DFT results

Compound	System	Method	Remark	Average ICOHP of the Br-Si bonds for added Br coordinated to 1 Si [eV]	ICOBI_avg (Br–Si) for added Br with 1 Br–Si bonds
β-Si<sub>3</sub>N<sub>4</sub>(10-10) (bare starting surface) after loss of 2.3 N/nm² and uptake of 3 Br per N lost	1.32 nm² cell	r²SCAN+rVV10	a rebuilt layer, which a real surface needn't reach; from a provisional projection	-6.96	0.91